PBEsol run on B2Al6N4Sb3As in Cm finished: B-site bond length averaged over the 2 nearest neighbours = 2.242 angstrom